Within r²SCAN+rVV10, BiOCl on MgAl2Se4 is found to have an interfacial binding energy (E$_b$) of 11.2 meV/Å², an interface spacing of 3.49 Å and an interface dipole energy of -0.0398 eV. the SrZrO$_3$–SrHf$_{0.75}$Sn$_{0.25}$O$_3$ heterointerface (substrate: KTaO$_3$(001)) was studied in a dielectric-dependent hybrid+SOC (remark: this method failed a lab check: barrier for electrons), where its conduction band lineup (second layer measured from the first layer) equals 0.923 eV. Within r²SCAN+rVV10, I4/mmm MoSi2(001) on I4/mmm La2O2Te(101), fit 2 (remark: this method failed a lab check: work of separation) is found to have a work of separation (WoS) of 0.728 J/m^2. N$_2$ScTi$_2$ (space group Immm, no. 71) was studied in DFT-r2SCAN, where its net spin moment equals 0.0 μ_B/atom. fluorite-type PrH$_2$(111) on top of rhombohedral Ga$_7$Te$_{10}$(01$\bar{1}$2) was studied in r²SCAN+rVV10 (remark: this method failed a lab check: work of separation), where its work of separation (WoS) equals 1.28 J/m^2. Within r²SCAN+rVV10, the Ti$_3$C$_2$Cl$_2$–ML PdS$_2$ interface is found to have an unrelaxed work of adhesion of 0.260 J/m^2, an interfacial separation d$_{int}$ of 3.14 Å, a WF of the contact of 4.54 eV and a vacuum level shift on adding the 2D layer of 0.0953 eV. orthorhombic CoB(001) on top of hexagonal CdS(10$\bar{1}$0) was studied in r²SCAN+rVV10, where its shortest interatomic distance across the interface equals 1.92 Å and its interface dipole potential equals 0.217 eV. Within r²SCAN+rVV10 with HSE06 band edges, orthorhombic FeAl$_6$(111)/antiperovskite Na$_3$OCl(100), coincidence cell 2 (remark: this method failed a lab check: a barrier's change between two metals on one substrate) is found to have an E$_c$ − E$_F$ at the interface of -0.0235 eV and an E$_F$ − E$_v$ at the interface of 3.68 eV.